When a substitutional Nb impurity at the Ta site (NbTa) (10-fold site) in tetragonal Ta₂Ni₃ (P4/nmm, #129) (1 out of 16) is calculated with HSE06, the ΔE_sub is 0.30 eV.
We ran r2SCAN on a (112̄0)-oriented film of SrNiSi₂ (around 10 Å in thickness, indices relative to the ordered structure's axes, outermost Ni exchanged for Pt) (remark: doubtful) and found that its density of states N(E) averaged over approximately E_F ± 0.2 eV is 0.389 states/eV per atom.
When neutral Te on the S site (TeS) (site 1 of 2) in rhombohedral Sn₄S₆SeTe (R3m, #160) (24-atom simulation cell) is calculated with PBE0, the calculated maximum gap around the Fermi energy is 1.068 eV and the calculated highest occupied to lowest unoccupied eigenvalue gap is 1.068 eV.
When monoclinic Ba₂SrSn₂Sb₄ (C2/m, #12) is calculated with HSE06, the density of states N(E) averaged over approximately E_F ± 0.4 eV is 0.201 states/eV per atom.
We ran r2SCAN on a substitutional In impurity at the Sn site (InSn) (next to 3 Se and 3 Te) in trigonal Pb₄Sn₂SeTe₅ (P3m1, #156) (1 out of 6) (remark: doubtful: the moment doesn't fit the electron count, so bands are partly filled on this k-mesh) and found that its calculated maximum gap around the Fermi energy is 0.359 eV and its calculated highest occupied to lowest unoccupied eigenvalue gap is 0.000 eV.
When a neutral Pd vacancy (6-fold site) in Ca2Pd3Sb2 (C2/m) (28-atom cell) is calculated with r2SCAN+SOC, the density of states N(E) averaged over approximately E_F ± 0.4 eV is 0.410 states/eV per atom.
We ran HISS on a neutral Ti-on-Nb antisite (next to 4 Nb and 10 Ti) in Ti5Nb5Mo2 (C2/m) (36-atom cell) and found that its density of states N(E) averaged over approximately E_F ± 0.4 eV is 0.938 states/eV per atom.
We ran SevenNet-l3i5 (machine-learned potential) on monoclinic CoFe₂Se₄(010) (C2/m, #12) (d_slab = 5.2 Å) and found that its surface formation energy is 0.43 J m⁻².
We ran PBEsol on a (101̄0)-oriented film of VIrGa (around 12 Å in thickness, indices relative to the ordered structure's axes, outermost Ga exchanged for Al) and found that its density of states N(E) averaged over approximately E_F ± 0.2 eV is 0.800 states/eV per atom, its degree of spin polarisation around E_F is 2.27 % and its maximum local spin moment is 0.887 μ_B.
When the (110) surface of RhCu4Al5 (P4/m) (13.9 Å film) is calculated with vdW-DF-C09 (remark: doubtful), the density of states N(E) averaged over approximately E_F ± 0.2 eV is 0.312 states/eV per atom.
We ran rev-vdW-DF2 on a neutral Te-on-Nb antisite in ZrNbTe4 (C2/m) (36-atom cell) and found that its density of states N(E) averaged over approximately E_F ± 0.4 eV is 0.504 states/eV per atom.
We ran HISS on a substitutional In impurity at the Zn site (InZn) in tetragonal Ba₄Mg₃Zn (P4/mmm, #123) (1 out of 4) and found that its density of states N(E) averaged over approximately E_F ± 0.4 eV is 0.782 states/eV per atom.
When the (010) surface of CdZn4Se4Te (Imm2) (4.1 Å film) is calculated with LDA, the IP is 5.19 eV.
When neutral Pd on the Ga site (PdGa) in tetragonal MgPdGa (I4mm, #107) (27-atom simulation cell) is calculated with r2SCAN, the density of states N(E) averaged over approximately E_F ± 0.4 eV is 0.317 states/eV per atom.
When rhombohedral MgSn₄Te₅ (R3̄m, #166) is calculated with HSE06, the calculated minimum direct band gap is 0.405 eV.
We ran TASK on a neutral W-on-Te antisite (site 3 of 3) in WMo3Se5Te3 (Pm) (24-atom cell) and found that its total magnetization of the cell is 2 μ_B and its maximum local spin moment is 1.459 μ_B.
When monoclinic Pb₂Sn₂SeTe₃(100) (C2/m, #12) (d_slab = 7.3 Å) is calculated with HSE06, the calculated band gap is 0.00 eV.
We ran r2SCAN on hexagonal Mn₄ZnN₃ (P6₃/mmc, #194) and found that its density of states N(E) averaged over approximately E_F ± 0.4 eV is 0.472 states/eV per atom, its degree of spin polarisation around E_F is 13.71 % and its maximum local spin moment is 3.557 μ_B.
When tetragonal CrZn₆ (I4/mmm, #139) is calculated with vdW-DF-cx, the density of states N(E) averaged over approximately E_F ± 0.4 eV is 0.445 states/eV per atom and the maximum local spin moment is 1.476 μ_B.
We ran LDA on cubic Fe₄Ir₄Mn₄Al₃Ga (P4̄3m, #215) (remark: doubtful) and found that its ΔH_f is -0.21 eV per atom.
We ran HSE06 on RbBa2TaO5 (Immm) and found that its calculated band gap is 4.82 eV.
When Ta substituting for Nb (site 5 of 5) in Nb2AsP (C2) (1 in 16) is calculated with HSE06 (remark: doubtful: the k-points may have missed a band edge, or a crossing of bands), the calculated maximum gap around the Fermi energy is 0.298 eV and the calculated highest occupied to lowest unoccupied eigenvalue gap is 0.298 eV.
When orthorhombic BaCaSn(010) (Pnma, #62) (d_slab = 10.5 Å) is calculated with PBEsol, the CBM depth below vacuum is 2.51 eV.
We ran PBEsol on tetragonal Ti₂TaMn₃(101) (P4/mmm, #123) (d_slab = 11.3 Å) (remark: doubtful) and found that its WF is 3.89 eV.
When the (112̄0) facet of rhombohedral hafnium(IV) nitride (Hf₃N₄) (R3̄m, #166) (d_slab = 6.8 Å) is calculated with PET-OMat-S (machine-learned potential), the surface formation energy is 1.90 J m⁻².
We ran PBEsol on the (100) surface of YAuCuSi2 (I-4m2) (8.1 Å film) and found that its surface formation energy is 1.60 J m⁻².
When tetragonal Ca₂NiAgC (P4/mmm, #123) is calculated with HSE06, the density of states N(E) averaged over approximately E_F ± 0.4 eV is 0.298 states/eV per atom.
When monoclinic Cr₂AgS₄(001) (C2/m, #12) (d_slab = 5.3 Å) is calculated with LDA (remark: doubtful: it includes the strain energy of another functional's geometry), the surface formation energy is 0.79 J m⁻².
We ran HSE06 on a substitutional Cd impurity at the Al site (CdAl) (site 3 of 3) in monoclinic In₂Ga₂Al₃As₇ (Cm, #8) (1 out of 9) and found that its calculated highest occupied to lowest unoccupied eigenvalue gap is 0.000 eV.
We ran GFN1-xTB (tight binding) on rhombohedral Ti₈PbO₉ (R3m, #160) (closely spaced dopants) and found that its density of states N(E) averaged over approximately E_F ± 0.4 eV is 1.713 states/eV per atom.
When monoclinic Ta₄Pt₄Si₃Ge (Pm, #6) is calculated with HSE06, the volume per atom is 15.2 Å³/atom.
We ran r2SCAN on rhombohedral SrCa₂MgAu₄(101̄0) (R3̄m, #166) (d_slab = 4.3 Å) and found that its density of states N(E) averaged over approximately E_F ± 0.2 eV is 0.514 states/eV per atom.